Relaxed structures from a DFT study of a Ga vacancy near the interface of pseudomorphic In0.5Ga0.5As on InP(001)

They can include metastable forms and reference structures, such as a clean host or a free molecule. Learned potentials proposed many of the starting structures, and made any amorphous part.

A periodic cell (As56Ga23In72P40, net moment 1 μB), relaxed in HSE06:
191
Lattice="11.8138 0 0 0 11.8138 0 0 0 35.5036" pbc="T T T"
As 4.381 1.603 0.758
As 10.286 1.607 0.767
As 1.532 4.383 0.768
As 7.441 4.381 0.76
As 4.376 7.509 0.765
As 10.286 7.512 0.76
As 1.533 10.285 0.76
As 7.437 10.296 0.768
In 0.012 0.046 2.206
In 5.915 0.059 2.218
Ga 2.969 3.001 2.237
Ga 8.869 3.008 2.244
In 0.009 5.961 2.212
In 5.919 5.954 2.207
Ga 2.957 8.907 2.243
Ga 8.867 8.908 2.236
As 1.617 1.508 3.69
As 7.504 1.536 3.709
As 4.32 4.5 3.696
As 10.214 4.517 3.703
As 1.599 7.425 3.709
As 7.51 7.424 3.694
As 4.317 10.402 3.695
As 10.222 10.406 3.691
In 0.025 3.023 5.122
Ga 2.972 0.054 5.182
Ga 8.861 0.056 5.165
In 5.93 3.051 5.182
Ga 2.972 5.968 5.18
Ga 8.864 5.988 5.198
In 0 8.926 5.167
In 5.913 8.913 5.154
As 4.358 1.536 6.637
As 10.241 1.554 6.593
As 1.596 4.493 6.625
As 1.603 10.391 6.646
As 7.497 10.397 6.633
As 7.478 4.565 6.693
As 4.337 7.445 6.65
As 10.216 7.479 6.676
Ga 8.918 3.063 8.046
In 5.898 0.018 8.131
In 0.034 0.117 8.07
Ga 2.989 3.027 8.072
In 0.019 5.985 8.1
Ga 2.985 8.922 8.122
In 5.937 6.09 8.235
Ga 8.814 8.94 8.158
As 1.627 1.556 9.536
As 7.566 1.56 9.516
As 4.351 4.474 9.564
As 10.221 4.521 9.554
As 1.595 7.453 9.575
As 4.367 10.339 9.626
As 10.247 10.464 9.573
As 7.451 7.634 9.782
Ga 2.969 0.038 10.982
In 0.03 3.033 10.971
Ga 2.978 5.952 11.028
Ga 8.848 5.985 11.037
In 5.905 2.965 11.058
In 11.803 8.897 11.085
As 8.746 11.812 11.053
In 6.018 9.262 11.484
As 10.26 1.47 12.383
As 4.378 1.397 12.488
As 1.619 4.442 12.487
As 7.498 4.459 12.484
As 4.363 7.403 12.482
As 10.218 7.392 12.521
As 1.629 10.355 12.488
In 5.986 11.362 13.615
Ga 2.977 2.896 13.913
Ga 8.803 2.875 13.886
Ga 2.949 8.795 13.949
Ga 8.718 8.862 13.916
In 5.881 5.891 13.992
In 11.795 5.864 13.982
In 11.789 11.747 13.956
As 7.441 1.256 15.198
As 1.581 1.46 15.38
As 4.31 4.34 15.407
As 10.195 4.312 15.379
As 1.579 7.35 15.426
As 4.332 10.25 15.386
As 10.197 10.245 15.392
As 7.501 7.33 15.459
In 5.915 2.779 16.783
Ga 2.958 11.758 16.807
Ga 8.847 11.759 16.793
In 11.806 2.897 16.901
Ga 2.949 5.843 16.852
Ga 8.839 5.796 16.857
In 5.892 8.796 16.917
In 11.796 8.804 16.911
As 4.361 1.319 18.309
As 10.251 1.325 18.308
As 7.412 4.374 18.284
As 1.524 4.47 18.333
As 4.355 7.228 18.343
As 10.253 7.218 18.323
As 1.542 10.378 18.316
As 7.443 10.385 18.318
In 2.954 2.901 19.877
In 8.853 2.886 19.891
In 5.907 5.812 19.899
In 11.804 5.863 19.936
In 2.946 8.813 19.893
In 8.848 8.808 19.879
In 5.904 11.76 19.924
In 11.805 11.76 19.911
P 1.46 1.45 21.372
P 7.366 1.444 21.392
P 4.428 4.357 21.385
P 10.33 4.361 21.382
P 7.363 7.337 21.362
P 1.46 7.362 21.39
P 4.43 10.273 21.386
P 10.335 10.269 21.377
In 2.952 5.868 22.843
In 8.854 5.868 22.841
In 2.947 11.778 22.841
In 8.858 11.769 22.845
In 5.904 2.912 22.885
In 11.812 2.914 22.875
In 5.906 8.809 22.868
In 11.807 8.826 22.883
P 4.415 1.437 24.34
P 10.326 1.438 24.336
P 1.474 4.405 24.336
P 7.381 4.407 24.339
P 4.419 7.344 24.337
P 10.322 7.345 24.337
P 1.474 10.316 24.339
P 7.38 10.302 24.333
In 2.952 2.932 25.816
In 8.861 2.931 25.813
In 5.906 5.885 25.817
In 11.812 5.885 25.813
In 2.953 8.839 25.813
In 8.859 8.836 25.816
In -0.001 11.793 25.816
In 5.906 11.786 25.81
P 1.47 1.463 27.293
P 7.377 1.46 27.288
P 4.426 4.416 27.292
P 10.333 4.416 27.291
P 1.47 7.369 27.29
P 7.377 7.369 27.294
P 4.426 10.322 27.292
P 10.333 10.323 27.291
In 0.002 2.95 28.768
In 5.909 2.947 28.767
In 2.955 5.902 28.769
In 8.863 5.902 28.77
In 0.002 8.855 28.768
In 5.908 8.855 28.769
In 2.956 11.809 28.769
In 8.862 11.809 28.768
P 4.423 1.487 30.246
P 10.329 1.487 30.244
P 1.479 4.427 30.246
P 7.386 4.426 30.246
P 4.422 7.394 30.246
P 10.329 7.394 30.247
P 1.479 10.333 30.246
P 7.386 10.333 30.246
In 0.004 0.014 31.704
In 5.912 0.012 31.705
In 2.958 2.966 31.741
In 8.866 2.966 31.74
In 0.005 5.92 31.704
In 5.911 5.921 31.706
In 2.958 8.873 31.741
In 8.864 8.874 31.742
P 1.47 1.477 33.203
P 7.38 1.476 33.201
P 4.436 4.472 33.202
P 10.344 4.471 33.202
P 1.472 7.382 33.202
P 7.376 7.386 33.205
P 4.436 10.378 33.202
P 10.342 10.38 33.202
In 2.961 0.029 34.703
In 8.868 0.032 34.707
In 0.008 2.985 34.66
In 5.916 2.983 34.655
In 2.96 5.936 34.706
In 8.868 5.937 34.703
In 0.007 8.89 34.654
In 5.913 8.894 34.663

A periodic cell (As56Ga23In72P40, net moment 1 μB), relaxed in HSE06:
191
Lattice="11.8138 0 0 0 11.8138 0 0 0 35.5036" pbc="T T T"
As 4.383 1.589 0.757
As 10.291 1.584 0.76
As 1.538 4.365 0.763
As 7.443 4.366 0.758
As 4.381 7.493 0.759
As 10.291 7.495 0.761
As 1.538 10.271 0.76
As 7.446 10.279 0.764
In 0.013 0.026 2.211
In 5.92 0.04 2.212
Ga 2.968 2.982 2.24
Ga 8.869 2.98 2.234
In 0.012 5.937 2.211
In 5.919 5.938 2.207
Ga 2.965 8.889 2.24
Ga 8.874 8.892 2.24
As 1.619 1.487 3.693
As 7.507 1.512 3.704
As 4.323 4.479 3.695
As 10.22 4.474 3.687
As 1.606 7.403 3.697
As 7.513 7.405 3.69
As 4.328 10.383 3.688
As 10.226 10.389 3.699
In 0.013 2.984 5.134
Ga 2.983 0.031 5.178
Ga 8.86 0.04 5.176
In 5.928 3.019 5.179
Ga 2.974 5.948 5.175
Ga 8.869 5.943 5.169
In 0.015 8.901 5.163
In 5.93 8.907 5.157
As 4.362 1.506 6.645
As 10.245 1.513 6.622
As 1.593 4.465 6.613
As 4.348 7.427 6.636
As 10.222 7.425 6.628
As 1.621 10.368 6.637
As 7.486 4.526 6.678
As 7.517 10.37 6.651
In 5.926 0.008 8.146
Ga 2.967 2.992 8.065
Ga 8.913 3.034 8.06
In 0.017 5.963 8.078
Ga 3 8.901 8.111
Ga 8.898 8.907 8.139
In 11.799 11.804 8.1
In 5.939 6.052 8.204
As 1.587 1.514 9.51
As 4.304 4.49 9.538
As 7.493 1.62 9.568
As 10.217 4.514 9.554
As 1.6 7.428 9.555
As 4.369 10.338 9.632
As 10.173 10.422 9.606
As 7.464 7.595 9.729
Ga 2.954 0.05 10.972
In 0.011 3.004 10.958
In 5.836 3.016 11.043
Ga 2.953 5.948 11.01
Ga 8.797 5.95 11.022
In 0.001 8.941 10.972
As 8.508 0.191 11.292
In 6.016 9.19 11.426
As 10.201 1.56 12.447
As 4.354 1.417 12.478
As 1.606 4.424 12.472
As 7.475 4.451 12.498
As 4.324 7.409 12.473
As 10.265 7.369 12.453
As 1.613 10.354 12.463
In 6.13 11.467 13.45
Ga 2.96 2.901 13.919
In 5.844 5.885 13.949
Ga 2.965 8.85 13.948
In 11.784 11.789 13.885
Ga 8.806 2.94 13.958
In 0.015 5.86 13.983
Ga 9.081 8.515 14.221
As 7.428 1.311 15.232
As 4.392 10.357 15.291
As 1.557 1.466 15.379
As 4.294 4.358 15.413
As 10.202 4.377 15.424
As 1.59 7.388 15.415
As 10.207 10.308 15.403
As 7.43 7.313 15.5
In 5.9 2.813 16.805
Ga 2.977 11.771 16.77
Ga 8.795 11.803 16.823
In 11.806 2.918 16.909
Ga 8.848 5.82 16.909
Ga 2.943 5.873 16.851
In 0.002 8.819 16.926
In 5.844 8.898 16.902
As 4.345 1.339 18.311
As 10.251 1.342 18.312
As 7.401 4.404 18.305
As 1.526 4.494 18.336
As 4.361 7.265 18.326
As 10.255 7.26 18.345
As 1.552 10.413 18.305
As 7.434 10.403 18.339
In 2.951 2.922 19.883
In 8.85 2.905 19.898
In 5.9 5.854 19.907
In 11.806 5.879 19.944
In 2.941 8.831 19.887
In 8.846 8.835 19.904
In 5.888 11.79 19.932
In 11.809 11.782 19.915
P 1.46 1.469 21.377
P 7.362 1.463 21.396
P 4.428 4.381 21.384
P 10.329 4.378 21.385
P 1.461 7.381 21.391
P 7.361 7.36 21.375
P 4.423 10.289 21.386
P 10.34 10.294 21.385
In 2.95 5.884 22.848
In 8.852 5.882 22.848
In 2.944 11.793 22.847
In 5.9 2.933 22.888
In 11.809 2.929 22.881
In 5.898 8.83 22.877
In 11.808 8.841 22.888
In 8.856 11.788 22.852
P 4.416 1.451 24.339
P 10.325 1.452 24.34
P 1.474 4.418 24.337
P 7.381 4.419 24.343
P 4.418 7.357 24.341
P 10.323 7.357 24.338
P 1.475 10.328 24.343
P 7.38 10.317 24.335
In 2.95 2.941 25.819
In 8.858 2.941 25.82
In 5.904 5.895 25.822
In 11.811 5.894 25.817
In 2.951 8.848 25.819
In 8.857 8.846 25.819
In 5.905 11.798 25.814
In 11.811 11.802 25.821
P 1.472 1.469 27.294
P 7.377 1.466 27.29
P 4.427 4.421 27.293
P 10.335 4.422 27.292
P 1.471 7.374 27.292
P 7.378 7.374 27.295
P 4.428 10.329 27.292
P 10.333 10.328 27.292
In 0.001 2.951 28.772
In 5.908 2.95 28.771
In 2.954 5.905 28.772
In 8.862 5.904 28.773
In 0.001 8.858 28.771
In 5.908 8.858 28.772
In 2.955 11.811 28.772
In 8.861 11.811 28.772
P 4.425 1.485 30.245
P 10.331 1.485 30.245
P 1.481 4.425 30.246
P 7.388 4.424 30.246
P 4.425 7.392 30.245
P 10.332 7.392 30.246
P 1.482 10.331 30.245
P 7.388 10.332 30.246
In 0.005 0.008 31.706
In 5.912 0.008 31.707
In 2.958 2.961 31.742
In 8.865 2.961 31.743
In 0.004 5.914 31.707
In 5.912 5.916 31.707
In 2.958 8.868 31.743
In 8.865 8.868 31.743
P 1.474 1.468 33.201
P 7.382 1.467 33.2
P 4.438 4.463 33.199
P 10.346 4.463 33.201
P 1.474 7.374 33.2
P 7.38 7.376 33.203
P 4.439 10.37 33.202
P 10.347 10.369 33.199
In 2.961 0.018 34.705
In 8.871 0.017 34.703
In 0.009 2.972 34.66
In 5.915 2.973 34.655
In 2.961 5.924 34.705
In 8.869 5.926 34.706
In 0.009 8.878 34.657
In 5.917 8.882 34.663

A periodic cell (As56Ga23In72P40, charge -1), relaxed in HSE06:
191
Lattice="11.8138 0 0 0 11.8138 0 0 0 35.5036" pbc="T T T"
As 1.531 4.343 0.75
As 7.437 4.341 0.75
As 4.377 1.565 0.751
As 10.284 1.562 0.753
As 4.375 7.471 0.75
As 10.283 7.473 0.75
As 1.529 10.249 0.751
As 7.436 10.252 0.753
In 0.002 0 2.208
In 5.904 0 2.208
Ga 2.954 2.954 2.232
Ga 8.858 2.951 2.234
In 0 5.908 2.2
In 5.906 5.906 2.2
Ga 2.952 8.86 2.232
Ga 8.861 8.863 2.234
As 1.603 1.463 3.683
As 7.501 1.462 3.684
As 4.307 4.448 3.683
As 10.22 4.443 3.675
As 1.598 7.367 3.682
As 7.499 7.372 3.674
As 4.302 10.352 3.683
As 10.218 10.353 3.685
In 0.005 2.954 5.145
In 5.901 8.86 5.145
Ga 2.953 0 5.184
Ga 8.86 0 5.178
In 5.9 2.953 5.153
Ga 2.953 5.907 5.178
Ga 8.86 5.907 5.156
In 0.005 8.861 5.153
As 4.324 1.476 6.638
As 10.236 1.486 6.611
As 1.588 4.428 6.628
As 7.481 4.445 6.61
As 4.317 7.387 6.629
As 10.238 7.369 6.61
As 1.581 10.338 6.638
As 7.483 10.329 6.611
In 5.959 0.029 8.142
Ga 2.936 2.933 8.117
Ga 8.84 2.947 8.089
In 5.911 5.916 8.12
In 11.807 5.898 8.12
Ga 2.969 8.881 8.117
Ga 8.878 8.867 8.089
In 11.759 11.785 8.142
As 7.629 1.419 9.583
As 1.549 1.486 9.576
As 4.33 4.406 9.562
As 10.231 4.406 9.56
As 1.575 7.408 9.562
As 7.488 7.408 9.56
As 4.356 10.329 9.576
As 10.089 10.395 9.583
Ga 2.953 0 11
In 5.982 2.899 11.041
Ga 8.859 5.907 10.997
In 11.737 8.915 11.041
In 11.721 2.879 11.137
Ga 2.953 5.907 11.061
In 5.998 8.936 11.137
As 10.009 1.321 12.323
As 7.71 10.494 12.323
As 4.354 1.436 12.483
As 1.574 4.42 12.477
As 7.518 4.436 12.496
As 4.331 7.395 12.477
As 10.201 7.378 12.496
As 1.551 10.379 12.483
In 11.71 0.094 13.903
Ga 2.963 2.938 13.925
Ga 8.967 2.901 13.887
Ga 2.942 8.877 13.925
Ga 8.752 8.914 13.887
In 6.009 11.721 13.903
In -0.001 5.909 13.973
In 5.906 5.905 13.973
As 1.581 1.488 15.393
As 7.514 1.502 15.386
As 4.312 4.397 15.414
As 10.219 4.411 15.424
As 1.594 7.418 15.414
As 7.501 7.403 15.424
As 4.325 10.326 15.393
As 10.206 10.312 15.386
Ga 2.953 0.001 16.83
Ga 8.86 0 16.826
Ga 2.953 5.907 16.848
In 5.92 2.933 16.893
In 0.009 2.955 16.901
Ga 8.86 5.907 16.854
In 5.897 8.86 16.901
In 11.8 8.882 16.893
As 4.365 1.384 18.334
As 10.277 1.383 18.334
As 1.54 4.525 18.345
As 7.444 4.514 18.341
As 4.366 7.29 18.345
As 10.277 7.301 18.341
As 1.542 10.431 18.334
As 7.443 10.432 18.334
In 0.001 0.003 19.932
In 8.865 2.949 19.892
In 2.957 2.953 19.895
In 5.908 5.902 19.938
In 11.812 5.913 19.938
In 2.95 8.862 19.895
In 8.855 8.866 19.892
In 5.906 11.812 19.933
P 1.472 1.497 21.398
P 7.377 1.495 21.397
P 4.437 4.409 21.402
P 10.344 4.411 21.398
P 1.47 7.405 21.402
P 7.377 7.404 21.398
P 4.436 10.317 21.398
P 10.344 10.319 21.397
In 2.954 0 22.852
In 8.861 0 22.851
In 0.001 2.954 22.887
In 5.909 2.952 22.888
In 2.954 5.907 22.853
In 8.861 5.907 22.851
In 5.906 8.86 22.887
In 11.812 8.863 22.888
P 4.426 1.47 24.349
P 10.332 1.471 24.349
P 1.482 4.437 24.35
P 7.389 4.437 24.349
P 4.425 7.377 24.35
P 10.332 7.377 24.349
P 1.482 10.345 24.349
P 7.389 10.344 24.349
In 0 0.001 25.821
In 5.907 0 25.821
In 2.954 2.953 25.821
In 8.861 2.954 25.821
In 0 5.907 25.821
In 5.907 5.907 25.821
In 2.953 8.861 25.821
In 8.86 8.861 25.821
P 1.476 1.477 27.297
P 7.383 1.477 27.297
P 4.432 4.431 27.297
P 10.339 4.431 27.297
P 1.476 7.384 27.297
P 7.382 7.384 27.297
P 4.431 10.337 27.297
P 10.338 10.338 27.297
In 2.954 0 28.772
In 8.861 0 28.772
In 0 2.954 28.771
In 5.907 2.953 28.771
In 2.953 5.907 28.772
In 8.86 5.907 28.772
In 0 8.861 28.771
In 5.907 8.861 28.771
P 4.425 1.484 30.246
P 10.332 1.484 30.245
P 1.482 4.423 30.245
P 7.389 4.423 30.245
P 4.425 7.391 30.245
P 10.332 7.391 30.246
P 1.482 10.33 30.246
P 7.388 10.33 30.245
In 0 0 31.704
In 5.907 0 31.704
In 2.953 2.953 31.741
In 8.861 2.954 31.741
In 0 5.907 31.704
In 5.907 5.907 31.704
In 2.954 8.861 31.741
In 8.86 8.861 31.741
P 1.471 1.456 33.196
P 7.379 1.455 33.195
P 4.436 4.451 33.195
P 10.343 4.451 33.196
P 1.471 7.363 33.195
P 7.378 7.363 33.196
P 4.436 10.359 33.197
P 10.342 10.359 33.195
In 2.953 0 34.702
In 8.86 0 34.703
In 5.907 2.953 34.653
In 11.812 2.953 34.655
In 2.953 5.907 34.7
In 8.86 5.907 34.702
In 0 8.861 34.653
In 5.908 8.861 34.655

A periodic cell (As56Ga23In72P40, charge -1, net moment 2 μB), relaxed in HSE06:
191
Lattice="11.8138 0 0 0 11.8138 0 0 0 35.5036" pbc="T T T"
As 4.376 1.564 0.757
As 10.285 1.561 0.758
As 1.531 4.343 0.758
As 7.437 4.342 0.755
As 4.375 7.471 0.758
As 10.283 7.473 0.755
As 1.53 10.25 0.757
As 7.434 10.253 0.758
In 0.003 0 2.214
In 5.902 0.001 2.214
Ga 8.857 2.948 2.236
Ga 2.955 2.954 2.24
In 0 5.909 2.208
In 5.906 5.905 2.208
Ga 2.951 8.861 2.24
Ga 8.863 8.866 2.236
As 1.605 1.462 3.694
As 7.502 1.46 3.691
As 4.311 4.443 3.692
As 10.218 4.439 3.68
As 1.595 7.371 3.692
As 7.501 7.375 3.68
As 4.3 10.353 3.694
As 10.217 10.354 3.692
Ga 2.953 0 5.197
Ga 8.86 0 5.183
In 5.904 2.947 5.162
In 0.002 2.952 5.153
Ga 2.953 5.907 5.177
Ga 8.86 5.907 5.154
In 0.002 8.867 5.163
In 5.903 8.863 5.153
As 10.226 1.486 6.627
As 1.589 4.427 6.628
As 7.484 4.449 6.613
As 4.316 7.388 6.628
As 10.235 7.365 6.614
As 7.492 10.329 6.627
As 4.335 1.468 6.655
As 1.57 10.347 6.655
Ga 2.939 2.938 8.111
Ga 8.871 2.991 8.087
In 0.004 5.902 8.117
In 5.901 5.912 8.117
Ga 8.848 8.823 8.087
Ga 2.966 8.876 8.111
In 11.775 0.011 8.157
In 5.943 11.803 8.157
As 1.562 1.502 9.592
As 7.54 1.53 9.556
As 4.313 4.417 9.56
As 10.246 4.421 9.573
As 1.592 7.398 9.56
As 7.473 7.394 9.573
As 4.342 10.313 9.592
As 10.179 10.285 9.556
Ga 2.953 0 11.01
Ga 2.953 5.907 11.037
Ga 8.859 5.907 11.004
In 11.738 2.898 11.149
In 5.928 2.955 11.056
In 5.981 8.917 11.149
In 11.791 8.86 11.056
As 10.008 1.343 12.309
As 7.711 10.472 12.309
As 4.346 1.438 12.494
As 1.588 4.432 12.487
As 7.503 4.459 12.506
As 4.317 7.382 12.487
As 10.216 7.356 12.506
As 1.559 10.377 12.494
In 11.7 0.08 13.881
Ga 2.96 2.936 13.921
Ga 8.933 2.915 13.865
Ga 2.945 8.878 13.921
Ga 8.787 8.9 13.864
In 6.019 11.736 13.881
In 0.004 5.897 13.984
In 5.902 5.918 13.984
As 1.567 1.49 15.38
As 7.516 1.505 15.382
As 4.309 4.394 15.417
As 10.213 4.397 15.418
As 1.597 7.42 15.417
As 7.507 7.418 15.417
As 4.339 10.325 15.38
As 10.204 10.31 15.382
Ga 2.953 0.001 16.805
Ga 8.86 0 16.817
Ga 2.953 5.907 16.841
Ga 8.86 5.907 16.84
In 0.004 2.95 16.899
In 5.918 2.934 16.887
In 5.903 8.865 16.899
In 11.801 8.881 16.887
As 4.36 1.381 18.323
As 10.274 1.378 18.332
As 1.538 4.524 18.338
As 7.445 4.517 18.333
As 4.368 7.29 18.338
As 10.275 7.298 18.333
As 1.546 10.434 18.323
As 7.446 10.436 18.332
In 0.005 0.001 19.925
In 5.902 0 19.925
In 8.863 2.95 19.885
In 2.956 2.953 19.885
In 5.909 5.903 19.93
In 11.812 5.912 19.93
In 2.95 8.862 19.885
In 8.857 8.865 19.885
P 1.472 1.498 21.393
P 7.375 1.496 21.391
P 4.437 4.409 21.395
P 10.343 4.41 21.393
P 1.47 7.406 21.395
P 7.378 7.404 21.393
P 4.435 10.317 21.393
P 10.346 10.318 21.391
In 2.954 0 22.847
In 8.861 0 22.843
In 2.954 5.907 22.846
In 8.861 5.907 22.846
In 0.001 2.954 22.882
In 5.908 2.953 22.884
In -0.001 8.862 22.884
In 5.906 8.86 22.882
P 4.425 1.47 24.346
P 10.332 1.47 24.344
P 1.482 4.438 24.346
P 7.389 4.438 24.346
P 4.425 7.377 24.346
P 10.332 7.377 24.346
P 1.482 10.345 24.346
P 7.389 10.344 24.344
In -0.001 0.001 25.817
In 5.908 0 25.817
In 2.954 2.954 25.818
In 8.861 2.954 25.817
In 0 5.907 25.818
In 5.907 5.907 25.818
In 2.953 8.861 25.818
In 8.86 8.861 25.817
P 1.475 1.477 27.296
P 7.383 1.477 27.296
P 4.432 4.43 27.296
P 10.338 4.431 27.296
P 1.476 7.384 27.296
P 7.382 7.384 27.296
P 4.432 10.337 27.296
P 10.338 10.338 27.296
In 2.954 0 28.771
In 8.861 0 28.771
In 0 2.954 28.77
In 5.907 2.953 28.77
In 2.953 5.907 28.771
In 8.86 5.907 28.771
In 0 8.861 28.771
In 5.907 8.861 28.77
P 4.425 1.484 30.247
P 10.332 1.484 30.247
P 1.482 4.423 30.247
P 7.389 4.424 30.247
P 4.425 7.391 30.247
P 10.332 7.391 30.247
P 1.482 10.33 30.247
P 7.389 10.33 30.247
In 0 0 31.706
In 5.907 0 31.706
In 2.953 2.953 31.742
In 8.861 2.954 31.742
In 0 5.907 31.706
In 5.907 5.907 31.706
In 2.954 8.861 31.742
In 8.86 8.86 31.742
P 1.471 1.456 33.2
P 7.378 1.456 33.199
P 4.435 4.451 33.199
P 10.343 4.451 33.2
P 1.472 7.363 33.199
P 7.377 7.363 33.2
P 4.436 10.358 33.2
P 10.342 10.358 33.199
In 2.953 0 34.706
In 8.86 0 34.704
In 0 2.953 34.659
In 5.906 2.953 34.657
In 2.953 5.907 34.705
In 8.86 5.907 34.705
In 0 8.861 34.657
In 5.907 8.861 34.659

A periodic cell (As56Ga23In72P40, charge -2, net moment 1 μB), relaxed in HSE06:
191
Lattice="11.8138 0 0 0 11.8138 0 0 0 35.5036" pbc="T T T"
As 1.53 4.344 0.75
As 4.377 1.564 0.752
As 10.282 1.56 0.751
As 7.436 4.342 0.751
As 4.376 7.47 0.75
As 10.283 7.472 0.751
As 1.529 10.25 0.752
As 7.437 10.254 0.751
In -0.001 -0.001 2.216
In 5.906 0.002 2.216
Ga 8.857 2.949 2.239
Ga 2.952 2.955 2.238
In 0 5.907 2.211
In 5.906 5.907 2.211
Ga 2.953 8.86 2.238
Ga 8.862 8.866 2.239
As 1.599 1.465 3.682
As 7.502 1.464 3.689
As 4.307 4.445 3.684
As 10.218 4.437 3.675
As 1.599 7.37 3.684
As 7.501 7.377 3.675
As 4.306 10.35 3.682
As 10.218 10.35 3.688
Ga 2.953 0 5.183
Ga 8.86 0 5.188
In 11.812 2.948 5.16
In 5.898 2.953 5.166
Ga 2.953 5.907 5.183
Ga 8.86 5.907 5.157
In 0.007 8.861 5.166
In 5.907 8.866 5.16
As 4.32 1.468 6.636
As 10.23 1.48 6.624
As 1.585 4.429 6.629
As 7.484 4.452 6.607
As 4.32 7.385 6.629
As 10.235 7.362 6.607
As 1.585 10.346 6.636
As 7.489 10.335 6.624
Ga 2.936 2.934 8.113
Ga 8.816 2.946 8.094
In 5.913 5.916 8.128
In 11.807 5.898 8.128
Ga 2.97 8.881 8.114
Ga 8.902 8.868 8.094
In 5.96 0.046 8.151
In 11.759 11.77 8.152
As 7.634 1.416 9.595
As 1.55 1.485 9.575
As 4.328 4.403 9.564
As 10.225 4.401 9.562
As 1.578 7.412 9.565
As 7.494 7.413 9.562
As 4.357 10.33 9.575
As 10.087 10.397 9.595
Ga 2.953 0 11.004
In 5.982 2.895 11.015
Ga 2.953 5.907 11.037
Ga 8.86 5.907 10.999
In 11.738 8.919 11.016
In 11.719 2.874 11.138
In 6.001 8.941 11.137
As 10.017 1.322 12.351
As 7.704 10.492 12.35
As 4.356 1.438 12.487
As 1.576 4.423 12.474
As 7.512 4.436 12.495
As 4.33 7.392 12.473
As 10.208 7.378 12.495
As 1.55 10.377 12.487
In 11.717 0.097 13.9
Ga 2.965 2.938 13.908
Ga 8.958 2.909 13.879
Ga 2.942 8.876 13.908
Ga 8.763 8.906 13.879
In 6.003 11.718 13.899
In 5.909 5.907 13.961
In 11.812 5.908 13.961
As 1.588 1.492 15.397
As 7.51 1.506 15.389
As 4.313 4.398 15.413
As 10.216 4.413 15.425
As 1.594 7.417 15.413
As 7.504 7.402 15.425
As 4.319 10.323 15.396
As 10.211 10.309 15.39
Ga 2.953 0 16.823
Ga 8.86 0.001 16.812
Ga 2.953 5.907 16.834
Ga 8.86 5.907 16.849
In 5.92 2.935 16.885
In 0.008 2.955 16.89
In 5.898 8.86 16.89
In 11.8 8.879 16.885
As 4.365 1.384 18.336
As 10.276 1.382 18.332
As 1.541 4.526 18.343
As 7.443 4.516 18.344
As 4.366 7.289 18.343
As 10.277 7.299 18.344
As 1.541 10.431 18.336
As 7.444 10.433 18.332
In 0 0.003 19.925
In 8.864 2.948 19.884
In 2.956 2.954 19.886
In -0.001 5.911 19.931
In 5.908 5.904 19.931
In 2.95 8.861 19.886
In 8.856 8.867 19.884
In 5.907 11.812 19.925
P 1.471 1.498 21.398
P 7.378 1.495 21.398
P 4.436 4.41 21.402
P 10.343 4.41 21.398
P 1.471 7.405 21.402
P 7.377 7.405 21.398
P 4.436 10.317 21.398
P 10.343 10.32 21.398
In 2.953 0 22.845
In 8.86 0 22.847
In 2.953 5.907 22.848
In 8.86 5.907 22.845
In 0 2.954 22.883
In 5.909 2.952 22.883
In 5.906 8.861 22.883
In 11.812 8.863 22.883
P 4.425 1.47 24.349
P 10.332 1.471 24.35
P 7.389 4.438 24.349
P 10.331 7.377 24.349
P 1.482 10.345 24.349
P 7.389 10.344 24.35
P 1.482 4.437 24.35
P 4.425 7.377 24.35
In 0 0.001 25.819
In 5.907 0 25.819
In 2.954 2.953 25.818
In 8.86 2.954 25.818
In 0 5.908 25.818
In 5.907 5.907 25.818
In 2.953 8.861 25.818
In 8.86 8.86 25.818
P 1.476 1.477 27.297
P 7.382 1.477 27.297
P 4.431 4.431 27.297
P 10.338 4.431 27.297
P 1.475 7.384 27.297
P 7.382 7.384 27.297
P 4.431 10.337 27.297
P 10.338 10.338 27.297
In 2.953 0 28.772
In 8.86 0 28.772
In 0 2.954 28.771
In 5.907 2.954 28.772
In 2.953 5.907 28.772
In 8.86 5.907 28.772
In 0 8.861 28.772
In 5.906 8.861 28.771
P 4.425 1.484 30.245
P 10.332 1.484 30.245
P 1.481 4.423 30.245
P 7.388 4.424 30.245
P 4.425 7.391 30.245
P 10.332 7.391 30.245
P 1.482 10.33 30.245
P 7.388 10.33 30.245
In 0 0 31.707
In 5.906 0 31.707
In 2.953 2.953 31.744
In 8.86 2.954 31.743
In -0.001 5.907 31.707
In 5.907 5.907 31.707
In 2.953 8.861 31.744
In 8.86 8.86 31.743
P 1.47 1.456 33.196
P 7.378 1.457 33.194
P 4.435 4.451 33.194
P 10.342 4.451 33.196
P 1.47 7.363 33.194
P 7.378 7.363 33.196
P 4.436 10.358 33.196
P 10.342 10.358 33.194
In 2.953 0 34.708
In 8.86 0 34.704
In 5.906 2.953 34.659
In 11.812 2.953 34.661
In 2.953 5.907 34.705
In 8.86 5.907 34.708
In 0 8.861 34.659
In 5.908 8.861 34.661
